According to r2SCAN, ZrAuSn2 in P4/mmm has a lightness in the CIE L*a*b* color space of 82, a redness (a*) of -3, a CIELAB yellow-blue coordinate b* of 2 and a C* (CIELAB color) of 4.
According to r²SCAN+rVV10, C14H19NO5 in No. 2 has a zz component of the N electric-field-gradient tensor in its principal axis system of -7.65 ×10²¹ V/m², a (V_xx − V_yy)/V_zz at the N site of 0.21, a modulus of the nitrogen nuclear quadrupole coupling e²Qq/h of 3.78 MHz and a highest nuclear quadrupole resonance frequency of nitrogen of 3.03 MHz.